{"formula": "Ir at the Σ3 (112)[1-10] symmetric tilt grain boundary of bcc Mo", "case": "solute coverage of one atom per 0.73 nm²", "xc": "r²SCAN", "remark": "not checked against measurements", "E_seg^FS (substitutional site in bulk Mo → most stable site on either fracture surface, negative = bound) [eV]": -0.92}
{"formula": "clean AlSb(110)", "case": "reaction SiH4(g) → SiH3* + H* (dissociative adsorption; SiH3 goes to the Sb atom and H to the Al atom) at two bonded surface atoms (bare Al and bare Sb), 1.61 nm² cell", "xc": "transition-state theory on HSE06-D3(BJ)//r2SCAN+rVV10", "remark": "r2SCAN+rVV10 missed its lab check on barriers", "log10 of the rate in s⁻¹ per unoccupied site for gas-phase reactant at 1 Torr crossing the barrier at 400 °C": -1.7, "log10 of the rate in s⁻¹ per unoccupied site for gas-phase reactant at 1 Torr crossing the barrier at 550 °C": -0.8, "log10 of the rate in s⁻¹ per unoccupied site for gas-phase reactant at 1 Torr crossing the barrier at 700 °C": -0.1, "log10[k(400 °C)/s⁻¹], starting from the adsorbed state": 4.0, "log10[k(550 °C)/s⁻¹], starting from the adsorbed state": 5.5, "log10[k(700 °C)/s⁻¹], starting from the adsorbed state": 6.5}
{"formula": "monoclinic HfO2", "case": "defect pair of a strontium substitutional on hafnium and a vacancy on the oxygen sublattice, 3-fold Hf-coordinated O site, mean distance 2.08 Å, total magnetic moment 0 μB for q = +2 and 1 μB for q = +1, metastable configuration for q = +1", "xc": "HSE06", "remark": "one charge is never the lowest (negative U); such energies were too low in their lab check", "Eem for electron capture at q = +2 (vertical, if radiative) [eV]": 0.60, "optical ionization energy (vertical) for electron detrapping from charge +1 [eV]": 3.17}
{"formula": "reaction C6H6* → cyclo[CCHCHCHCHCH]* + H* on Si/Ti-terminated Ti5Si3(0001)", "xc": "rev-vdW-DF2", "remark": "this method missed its lab check; the program warned about an electronic state", "barrier height from the adsorbed reactant to the transition state [eV]": 0.98, "Ea,app (from the gas-phase reactant) [eV]": -0.96}
{"formula": "single Sb adatom at an A step (with a square microfacet) of Al(111)", "xc": "r2SCAN+rVV10", "distance to the nearest Al atom at the step's foot [Å]": 2.75, "absolute Hirshfeld spin magnetic moment at the base of the step [Bohr magnetons]": 0.00}
{"formula": "Zr(NMe2)4 adsorbed on Ge(100)-(2×1), with one OH and one H on each dimer, and every OH on the same side of the row", "case": "molecular adsorption, coverage 0.78 nm⁻²", "xc": "r2SCAN+rVV10", "remark": "at best metastable, as a reacted form is lower in r2SCAN+rVV10", "shortest bond from adsorbate Zr to surface O [Å]": 2.40, "O-H(surf)···N hydrogen bond length (shortest, H···N) [Å]": 1.73, "largest-magnitude change in Zr-N bond length on adsorption (signed) [Å]": 0.102, "largest-magnitude change in C-N bond length on adsorption (signed) [Å]": 0.023}
{"formula": "gas-phase dissociative ionization e⁻ + GeH2(NMe2) → GeH2 + NMe2⁺ (rearranged) + 2 e⁻", "xc": "ωB97M-V//ωB97X-D3(BJ)", "remark": "not checked against measurements", "Eth (thermochemical, 0 K) [eV]": 7.76}
{"formula": "a-Ga-Zn-O (cation ratio Ga:Zn = 1:2)", "case": "Zn atom (bonded to 4 O; 3.53 Å from the defect) at an O vacancy (charge 0; the missing O was bonded to 2 Ga and 2 Zn; nearest metals Ga at 1.5 Å, Zn at 1.5 Å, Ga at 1.9 Å, Zn at 2.9 Å and Ga at 3.5 Å)", "xc": "LAK on r2SCAN geometries", "remark": "such values missed their lab check; a learned potential made the glass", "⁶⁷Zn NMR quadrupolar coupling parameter C_Q [MHz]": 36.4}
{"formula": "an extra Zr atom in hydrogenated amorphous silicon carbonitride (SiCN:H) with 39% H", "case": "Fermi level at mid-gap", "xc": "r2SCAN+rVV10 on r2SCAN geometries", "remark": "not checked against measurements; the glass is a bond-switching model; no lower charge was tried", "charge state with the lowest formation energy [e]": 0.00}
{"formula": "a bilayer of α-In2Se3-type In2Te3 (fourfold side down) in AbBcA BcCaB stacking", "case": "sites lettered from the bottom, anions in capitals", "xc": "LDA", "remark": "not checked against measurements; rough, as the gap is nearly or fully closed; a layer's own planes slip at some shifts, so it may keep its form only by symmetry", "valence band edge Ev relative to the vacuum above the top surface [eV]": -5.619, "E_CBM w.r.t. the vacuum above the top surface [eV]": -5.558}
{"formula": "α-cristobalite SiO2(101) surface with 4.9 single silanol groups per nm²", "case": "band of the bend of OH bonded to Hf (mixed with the torsion of OH bonded to Si; one mode per cell) at the reacting site after the step Hf-O-H* + TiCl4 → Hf-O-TiCl3* + HCl (earlier: HfCl4 binds at O-H and loses Cl as HCl, then H2O replaces the grafted group's Cl with OH, releasing HCl (three times)), cell area 1.6 nm²", "xc": "PBEsol", "remark": "not checked against measurements; the product may have lower forms", "IR intensity per cell with the field normal to the surface [km/mol]": 8.2}
{"formula": "O vacancy in low-density a-InGaZnO4 (density 5.53 g/cm³)", "case": "simulation cell of 168 atoms, sample ID 3, Fermi level at the conduction band bottom, energies vs. ½O2", "xc": "HISS", "remark": "a learned potential made the glass; not checked against measurements", "formation energy of the energetically most favourable site, charge +2 [eV]": 3.31}